r2SCAN and r2SCAN+rVV10 predicts that trigonal antimony(III) telluride (Sb2Te3) [P-3m1] has a static dielectric constant κ of 97.1. Measurements on Sb2Te3 (phase not stated) find a static permittivity of 36.5 (along c, 80 K).
r²SCAN predicts that Ba2Nb2O7 [Cmc21] has a static dielectric constant κ of 82.4.
r²SCAN gives Tm2S3 [Ia-3] a static dielectric constant κ of 12.2.
r2SCAN and r2SCAN+rVV10 predicts that monoclinic BiSbTe3 [P2/m] has a static dielectric constant κ of 107.0.
r²SCAN predicts that cubic Rh2ZnSe4 [Fd-3m] has a static dielectric constant κ of 15.4.
r2SCAN and r2SCAN+rVV10 gives AgGaSnS4 [I-4] a static dielectric constant κ of 9.1.
r2SCAN+U and HSE06 predicts that monoclinic VSrSi2O6 [C2/c] has a static dielectric constant κ of 9.0.
r²SCAN predicts that monoclinic lutetium titanate (Lu2Ti2O7) [P2_1] has a static dielectric constant κ of 28.6.
r²SCAN gives Mg2TaN3 [Cmc21] a static dielectric constant κ of 9.2.
PBEsol+U gives tetragonal RuSrO4 [I4_1/a] a static dielectric constant κ of 25.0.
r²SCAN gives Sr2(Se2O5)(SeO3) [P-1] a static dielectric constant κ of 8.1.
r2SCAN+U and HSE06 predicts that rhombohedral TiCoF6 [R-3] has a static dielectric constant κ of 7.1.